DFT results

Task: estimate the HSE06-D3(BJ)//r2SCAN+rVV10 result for the reaction MoCl3(μ-O)* + H2 → MoHCl2(μ-O)* + HCl on Si(100)-(2×1), with one H on each dimer atom, carrying the product of MoOCl4 → MoOCl3* + Cl* (opening one of the surface's Si-Si bonds) (slab cell with a surface area of 1.18 nm²) (remark: not checked against measurements; the precursor's own reaction is doubtful).
Answer: reaction energy including product desorption, relative to the separated reactants 0.88 eV

Q: What does transition-state theory on rev-vdW-DF2//r2SCAN+rVV10 give for the reaction MoO2Cl2 → MoO2Cl2* (between the inhibitors) at a full inhibitor layer of p-toluidine (bound by toluidine → C7H8N* + ½ H2; 5.6 per nm²), less one molecule per cell, on TiN (100), bare (10 Pa gas pressure, 1.78 nm² cell) (remark: not checked against measurements; from a constrained structure, not a true saddle; the top may be a constrained point on the way into the layer; with estimated vibrations)?
A: The log10 of the net rate per site in s⁻¹ at 250 °C, ignoring competing reactions is -13.1, the log10 of the net rate per site in s⁻¹ at 400 °C, ignoring competing reactions is -10.6 and the log10 of the net rate per site in s⁻¹ at 550 °C, ignoring competing reactions is -8.9.

Task: estimate the transition-state theory on r2SCAN+rVV10 result for WCl5 adsorbed on a full inhibitor layer of aniline (bound by aniline → C6H6N* + ½ H2; 2.7 per nm²), less one molecule per cell, on W(110) (clean surface) (10 Pa gas pressure, 1.48 nm² cell) (remark: not checked against measurements; with estimated vibrations).
Answer: base-10 logarithm of the equilibrium fractional coverage of the intact adsorbate at 400 °C, without reactions 0.0

Q: What does transition-state theory on rev-vdW-DF2//r2SCAN+rVV10 give for the reaction Mo(PhEt)2 → C16H19Mo* + H* (by C-H scission; Mo(PhEt)2 = bis(ethylbenzene)molybdenum) on Cu(111) (clean surface) (10 Pa gas pressure, 1.48 nm² cell) (remark: this method missed its lab check on sticking probabilities; crowded by its periodic images; the adsorbed molecule is an ion; the path was followed in a higher electronic state; the saddle may be that of another motion; with estimated vibrations)?
A: The Arrhenius activation energy referenced to the adsorbed state at 250 °C is 1.58 eV and the lg(k/s⁻¹) for the reaction starting from the adsorbed state, 250 °C is -2.0.

Q: What does transition-state theory on ωB97M-V//r2SCAN+rVV10 give for the reaction [C7H17NO2Si]H* + Hf(NMe2)4 → [C7H17NO2Si]Hf(NMe2)3* + HNMe2 (Hf(NMe2)4 = tetrakis(dimethylamido)hafnium) at a full inhibitor layer of (3-aminopropyl)triethoxysilane (bound by APTES + H* → SiC7H18NO2* + C2H6O; 1.7 per nm²) on amorphous HfO<sub>2</sub> with 6.7 OH/nm² (10 Pa gas pressure, 1.19 nm² cell) (remark: not checked against measurements; one patch of a glass that a learned potential made; with estimated vibrations)?
A: The Arrhenius activation energy referenced to the adsorbed state at 250 °C is 0.73 eV, the lg(k/s⁻¹) for the reaction starting from the adsorbed state, 250 °C is 5.0 and the log10 γ (γ = reaction probability per collision) at 250 °C is -5.2.

Task: estimate the HSE06-D3(BJ)//r2SCAN+rVV10 result for the reaction O-H* + Ru(EtCp)2 → O-Ru(EtCp)* + EtCpH (Ru(EtCp)2 = bis(ethylcyclopentadienyl)ruthenium) at a full inhibitor layer of pyridine (bound by pyridine → C5H4N* + H*; 2.0 per nm²), less one molecule per cell, on amorphous MoO<sub>3</sub> with 4.1 OH/nm² (model of the native oxide on Mo) (slab cell with a surface area of 1.46 nm²) (remark: not checked against measurements; a structure isn't fully relaxed; from a constrained structure, not a true saddle; one patch of a glass that a learned potential made).
Answer: transition-state level, with the zero of energy at the separated reactants 0.31 eV, activation barrier relative to the adsorbed state 1.29 eV and change in transition-state energy due to the inhibitor (inhibited − uninhibited, most favorable site on each) 0.46 eV

Q: What does transition-state theory on r2SCAN+rVV10 give for the reaction Ru(EtCp)2 → Ru(EtCp)* + EtCp* (Ru(EtCp)2 = bis(ethylcyclopentadienyl)ruthenium) on bare NiSi(010) surface, indexed in Pnma with b as the shortest axis (10 Pa gas pressure, 1.13 nm² cell) (remark: this method missed its lab check on sticking probabilities; a higher saddle may lie on the way; crowded by its periodic images; the slab has a lower form)?
A: The log10 of the rate constant of the reverse reaction in s⁻¹ at 250 °C is -0.4 and the log10 γ (γ = reaction probability per collision) at 250 °C is 0.0.

Task: estimate the rev-vdW-DF2//r2SCAN+rVV10 result for the reaction O-H* + MoO2Cl2 → O-MoO2Cl* + HCl at a full inhibitor layer of trimethoxy(propyl)silane (bound by Si(nPr)(OMe)3 + H* → SiC5H13O2* + CH4O; 2.0 per nm²) on amorphous WO3 with 4.1 OH per nm² (a model of tungsten's native oxide) (1.46 nm² cell) (remark: not checked against measurements; from a constrained structure, not a true saddle; one patch of a glass that a learned potential made).
Answer: transition-state level, with the zero of energy at the separated reactants 0.68 eV, activation barrier relative to the adsorbed state 1.21 eV and change in transition-state energy due to the inhibitor (inhibited − uninhibited, most favorable site on each) 0.79 eV